DFT results

AgGaSiO5 (C2/c) / r2SCAN meta-GGA / calculated smallest valence-to-conduction band separation at the same k-point: 0.96 eV
Cu2MnTiO6 (P2/m) / r2SCAN+U / calculated smallest valence-to-conduction band separation at the same k-point: 0.62 eV